Calculated properties

Q: What does PET-OMat-S (machine-learned potential) give for Al₂Zr₄CN in P312?
A: The formation energy is -0.9 eV per atom.

Q: What does r2SCAN+rVV10 give for Ni₄PtCo₂Fe in P4̄m2 (remark: doubtful: it includes the strain energy of another functional's geometry)?
A: The formation energy is -0.1 eV per atom.

Q: What does SCAN give for ordered W₀.₇₅Mo₀.₂₅O₃ in Pmm2 (remark: doubtful: it includes the strain energy of another functional's geometry)?
A: The formation energy is -2.2 eV per atom.

Q: What does MACE-MPA-0 (machine-learned potential) give for AlIn₅N₆ in R3?
A: The formation energy is -0.2 eV per atom.

Task: estimate the GGA-PBE result for Ti₂BiNaO₆ in P4/mmm (remark: doubtful: it includes the strain energy of another functional's geometry).
Answer: formation energy -2.3 eV per atom

Task: estimate the DFT-LDA result for TiZr₂HfO₈ in C222 (remark: doubtful: it includes the strain energy of another functional's geometry).
Answer: formation energy -3.7 eV per atom

Task: estimate the DFT-LDA result for SnNiIn₂ in Fm3̄m.
Answer: formation energy 0.4 eV per atom

Q: What does GGA-PBEsol give for GaSrSb in R3?
A: The formation energy is -0.5 eV per atom.

Experiment gives NaO (P-62m) a formation enthalpy of -504.6 kJ/mol for Na2O2 (298 K).
Q: What does GGA-PBE give for NaO in P6̄2m (remark: doubtful: the cell isn't fully relaxed)?
A: The formation energy is -1.0 eV per atom.

Task: estimate the r²SCAN result for AuAgLa in P6̄m2 (remark: doubtful: it includes the strain energy of another functional's geometry).
Answer: formation energy -0.6 eV per atom

Q: What does LAK give for AlTaO4 in Cmmm?
A: The formation energy is -3.2 eV per atom.

Q: What does GGA-PBEsol give for Mn3Ni3BiP2 in P-6 (remark: doubtful: it includes the strain energy of another functional's geometry)?
A: The formation energy is -0.2 eV per atom.

Task: estimate the GGA-PBE result for InB₃Sb₄ in Pmm2.
Answer: formation energy 0.4 eV per atom

Q: What does optB88-vdW give for GaPt₂La₂As in Imm2?
A: The formation energy is -1.2 eV per atom.

Task: estimate the r2SCAN+D3(BJ) result for W₂SSe₂Te in P3m1 (ordered P3m1 structure with 10% unlike-atom pairs).
Answer: formation energy -0.5 eV per atom

Task: estimate the LAK result for AlGa₂InO₆ in Cm (remark: doubtful: it includes the strain energy of another functional's geometry).
Answer: formation energy -2.4 eV per atom